* N₃ScTi₂ (P3̄m1): r2SCAN shear modulus 190 GPa, Young's modulus 461 GPa